{"compound": "bond-breaking step that turns adsorbed C2H2 into adsorbed CHC plus hydrogen adatom on Al/Co-terminated CoAl(110)", "method": "rev-vdW-DF2", "remark": "this method missed its lab check", "forward barrier E_a,fwd, referenced to the adsorbed reactant [eV]": 1.17, "TS energy vs. gas-phase reactant [eV]": -1.89}
{"compound": "amorphous InGaZnO4 quenched at 3 K/ps", "system": "Zn atom (bonded to 4 O; 3.70 Å from the defect) at an O vacancy holding two H (charge +2; as one H on metal and a hydroxyl; the missing O was bonded to 3 In and 1 Zn; nearest metals In at 2.1 Å, In at 2.1 Å, In at 2.6 Å, Zn at 2.7 Å and Ga at 3.2 Å)", "method": "r2SCAN", "remark": "such values missed their lab check; a learned potential made the glass", "⁶⁷Zn NMR quadrupolar coupling parameter C_Q [MHz]": 18.4, "asymmetry parameter of the nuclear quadrupole interaction": 0.68}